First-principles data

1. thermal atomic layer deposition of TaSi2 from Ta(CH3O)5 followed by SiH3CH3 on the Si-terminated TaSi2(10-12) surface, doses: 10 Pa for 2 s then 100 Pa for 10 s, with 5 s purges: a mean-field microkinetic model on r²SCAN+rVV10//rev-vdW-DF2 (worse than guessing on published processes) (remark: this model missed its lab check; growth from the precursor alone may be false; the model has no sink for the precursor's carbon, so any that stays limits growth; saturation is unsure, as dense layers rebuild the surface; no growth of TaSi2, with solid C favoured; that may be false, as this functional puts deposition too far uphill; not yet steady) net Si gain per ALD cycle at a substrate temperature of 300 °C 0.00 atoms/nm², net Ta gain per ALD cycle at a substrate temperature of 300 °C 0.00 atoms/nm²
2. thermal ALD of TiSi2 films on a (021)-oriented, Si-terminated C49-TiSi2 substrate (axes a < c < b) by successive exposures to TiCl4 and SiH4, doses: 10 Pa for 2 s then 100 Pa for 10 s, with 5 s purges: a mean-field microkinetic model on rev-vdW-DF2 (worse than guessing on published processes) (remark: this model missed its lab check; some by-products' volatility is assumed; self-limited growth) net Si gain per ALD cycle at a substrate temperature of 300 °C 0.88 atoms/nm², net Ti gain per ALD cycle at a substrate temperature of 300 °C 0.44 atoms/nm², net Si gain per ALD cycle at a substrate temperature of 400 °C 4.3 atoms/nm², net Ti gain per ALD cycle at a substrate temperature of 400 °C 2.1 atoms/nm²
3. thermal ALD of WSi2 on Si-terminated tetragonal WSi2(112) using WCl6, SiH4 and H2 in sequence, doses: 10 Pa for 2 s then 100 Pa for 10 s then 100 Pa for 10 s, with 5 s purges: a mean-field microkinetic model on r²SCAN+rVV10//rev-vdW-DF2 (worse than guessing on published processes) (remark: this model missed its lab check; some by-products' volatility is assumed; saturation is unsure, as dense layers rebuild the surface; no growth of WSi2; that may be false, as this functional puts deposition too far uphill; the amount may depend on the film's assumed reach) net Si gain per ALD cycle at a substrate temperature of 300 °C 0.00 atoms/nm², net W gain per ALD cycle at a substrate temperature of 300 °C 0.00 atoms/nm², net Si gain per ALD cycle at a substrate temperature of 400 °C 0.025 atoms/nm², net W gain per ALD cycle at a substrate temperature of 400 °C 0.013 atoms/nm²